PBEsol on HSE06 geometries gives Sn on Si's site next to interstitial C in diamond cubic Si in Fd-3m (charge -1, spin 1/2, about Cs symmetry, nucleus: Si with 1 C at 1.76 Å and 2 Si at 2.29 Å, with the most spin) (remark: probably depends on the cell's size; the isotropic part lacks core polarization) an isotropic ²⁹Si hyperfine coupling a of -88.7 MHz and an axial ²⁹Si hyperfine coupling b (A∥ = a + 2b) of -23.0 MHz.